First-principles data

Mo2Co3Pt [P-6m2] was studied in r²SCAN-L, where its mean density of states in a window of roughly ±0.2 eV centred on EF equals 0.912 states/eV per atom, its spin polarization P close to the Fermi level equals -15.73 % and its maximum local spin moment equals 1.502 Bohr magnetons.
Within optB88-vdW, PdCu2 [I4/mmm] is found to have a mean density of states in a window of roughly ±0.2 eV centred on EF of 0.266 states/eV per atom and a mean Fermi velocity ⟨vF⟩ of 8.739 10⁵ m/s.